free-standing (111) slab of nonpolar orthorhombic (Pbcn) ZrO2 with 2 cation layers, indexed with a = 5.0 Å, b = 5.6 Å, c = 5.2 Å, no adsorbates by one-shot HSE06 on r²SCAN+rVV10 orbitals and geometries (remark: not checked against measurements; the Pbcn crystal isn't quite a minimum; it may have no barrier to the lower form; only metastable; the k-mesh can miss a band edge) → ionisation energy (mean of both faces) 7.84 eV, electron affinity (mean of both faces) 2.22 eV, theoretical band gap (counting any surface states) 5.62 eV